Simulation summary

the gas-phase dissociative electron attachment e⁻ + Ru(allyl)2(CO)2 → Ru(allyl)2(CO)⁻ + CO
functional: r2SCAN-D4//ωB97X-D3(BJ)
remark: not checked against measurements
thermochemical onset at 0 K: 0.85 eV

gas-phase reaction MoCl5 + cyclo[OSiH2OSiH2OSiH2OSiH2] → Mo(OSiH2OSiH2OSiH2OSiH2Cl)Cl4, second reactant: a molecular model of a siloxane ring of four Si; surface modeled: silica
functional: transition-state theory with Eckart tunneling on r2SCAN-D4//ωB97X-D3(BJ)
remark: not checked against measurements
log10 k at 100 °C (high-pressure limit, k in cm³ molecule⁻¹ s⁻¹): -24.2
log10 k at 200 °C (high-pressure limit, k in cm³ molecule⁻¹ s⁻¹): -22.6
log10 k at 300 °C (high-pressure limit, k in cm³ molecule⁻¹ s⁻¹): -21.5
log10 k at 400 °C (high-pressure limit, k in cm³ molecule⁻¹ s⁻¹): -20.6

alpha-quartz SiO2 (P3221), Hf on Si's site next to interstitial H, charge +1, C1 symmetry, atom: the defect's H, with 1 O as neighbours
functional: r²SCAN
remark: further local modes may be missing
Einstein frequency along the stiffest axis (all other atoms fixed): 3148 cm-1
second-highest vibrational wavenumber from the single-atom partial Hessian (all other atoms frozen): 1143 cm-1
single-atom vibrational frequency in the softest direction with all other atoms frozen: 644 cm-1

bulk ZnF2 (P42/mnm), etch reaction ZnF2(s) + Hacac(g) → ZnF(acac)(g) + HF(g)
functional: r2SCAN+rVV10
net reaction energy per atom removed: 2.31 eV

amorphous InGaZnO4, Ga atom (bonded to 4 O; 3.92 Å from the defect) at an O vacancy (charge 0; the missing O was bonded to 3 In and 1 Ga; nearest metals Ga at 1.4 Å, In at 1.9 Å, In at 2.2 Å, In at 2.6 Å and Ga at 3.4 Å)
functional: HSE06 on r2SCAN geometries
remark: such values missed their lab check; a learned potential made the glass
⁷¹Ga QCC (C_Q): 24.1 MHz

third intermediate in the aqueous cleavage of the Si-N bond of Si(NHSiH3)(NH2)2-NHSiH3 (a cluster model of silicon nitride) by acid hydrolysis with H3O⁺, 3 further explicit waters, etchant at 1 mol/L, associative path; at this point: adduct
functional: ωB97M-V/SMD//B3LYP-D4
Wiberg index of the scissile Si–N bond to the leaving group: 0.67
q_IAO(central Si): 1.72 e
net atomic charge of the leaving N from IAO population analysis: -1.13 e
WBI(Si–O, new bond): 0.56

aqueous cleavage of the Zn-O bond of Zn(OH)(H2O)2-OSn(OH)3 (a cluster model of an oxide of In, Ga, Zn or Sn, such as IGZO or ITO) by water, 3 further explicit waters, in pure water, hydrolysis
functional: ωB97M-V/SMD//B3LYP-D4
remark: this method missed its lab check; the metal has fewer neighbors than in many solids, so may react far more easily than its film; the metal may hold too few waters; ωB97M-V's barriers on metals are below measured ones; forms with a further bridge, which can be much lower, were left out
gas-phase ΔEel part of the activation Gibbs energy at 25 °C: 51.6 kJ/mol
contribution of implicit solvation to the free energy of activation at 25 °C: -31.6 kJ/mol
zero-point correction to the Gibbs free energy barrier at 25 °C: 0.6 kJ/mol
thermal enthalpy contribution to the Gibbs free energy of activation at 25 °C: -3.0 kJ/mol
entropy term (-TΔS) of the free energy barrier at 25 °C: 6.5 kJ/mol

reaction SeF₆(g) + e⁻ → SeF₅⁺(g) + F(g) + 2e⁻
functional: B2GP-PLYP-D3(BJ)//ωB97X-D3(BJ)
remark: not checked against measurements
thermochemical onset at 0 K: 14.44 eV